Ti2AlC (P63/mmc), Rh on C's site / r²SCAN / partial charge on rhodium from Bader analysis -2.33 e / μ(Rh) 0 μ_B / V_rel 18.7 Å³ / shortest rhodium-titanium distance 2.22 angstrom / shortest rhodium-aluminum distance 2.71 angstrom
Rh_i in amorphous TeO2, q = +2, average of the lowest-energy sites of the cells / r²SCAN (remark: a learned potential made the glass) / Bader partial charge of rhodium 1.06 e / total magnetic moment 1 μ_B
TiTaN2 (I41/amd), Rh migration by the interstitial mechanism, an ordered alloy / r²SCAN / Bader atomic charge of rhodium in the transition-state configuration -0.22 e / magnetic moment of Rh at the transition state 0 μ_B / saddle-point relaxation volume 24.3 Å³ / minimum Rh-N distance at the transition state 1.95 angstrom / minimum Rh-Ti distance at the transition state 2.07 angstrom / minimum Rh-Ta distance at the transition state 2.35 angstrom
ordinary-density a-SiO2 from a bond-switching model, with one extra Rh atom, defect charge +1, ensemble average over cells / r²SCAN (remark: the glass is a bond-switching model) / q_Bader(Rh) at the starting point of migration 0.76 e / M_tot at the migration IS 2 μ_B / closest-atom distance from Rh at the starting site for migration 2.38 angstrom / lattice strain energy of the amorphous network before the migration jump 0.38 eV
bare Rh(111), surface Rh atom (bonded to H and 9 Rh, and to C of the adsorbate; 0.3 Å above the adsorbate-free surface's top heavy atom) beside the adsorbed product of the step C5H5* → C5H4* + H* (earlier: Cp is adsorbed alone), coverage 1.01 per nm² / r²SCAN on r²SCAN+rVV10 geometries (remark: the product may have lower forms) / Rh Bader charge (ground state) 0.12 e / Rh Bader charge (core-hole state, incl. hole charge) -0.01 e